With GGA-PBEsol, we obtain for the Li2PbO3 (010) surface [C2/c, No. 15] (9.3-Å-thick slab) a conduction band minimum below the vacuum level of 4.28 eV.

Calculations on a thin (100)-oriented layer of InP (≈14 Å thick, P → As substitution at the outermost P sites) with GGA-PBEsol yield a conduction band minimum below the vacuum level of 4.10 eV.